Crystal	Symmetry	System	Method	Remark	Result
silicon	No. 227	(111) cleavage with Cu occupying interstitial sites on the fracture plane, 1.95 Cu per nm² or 1 per 4 primitive cells of the plane, neutral cell, cut between atomic planes 2.36 Å apart	r2SCAN meta-GGA	on a k-mesh that may miss the band edges	theoretical Eg with the two halves rigidly pulled apart by 2.2 Å 0.00 eV
aluminum nitride	No. 186	ordered alloy with Y substituting for 1 of 6 Al atoms, wurtzite structure, neutral Al5YN6 cell of symmetry P31m, in tension along [0001], other stresses relaxed	HSE06 on r²SCAN geometries	on a coarse k-mesh that may miss the band edges	energy gap Eg at the strain where the r2SCAN stress is largest (top of the filled states to bottom of the empty states, vanishing if the solute adds free electrons or holes) 3.80 eV